DFT results

Task: estimate the r²SCAN result for C diffusion along the Σ9 (114)[1-10] symmetric tilt grain boundary in bcc W (remark: this method missed its lab check).
Answer: E_m(C_i) along [1-10] 1.70 eV and E_m(C_i) along [22-1] 3.89 eV

Q: What does RPBE give for bulk diffusion of carbon in bcc molybdenum (remark: the same calculation in r2SCAN missed its lab check)?
A: The migration barrier of the interstitial C is 1.24 eV.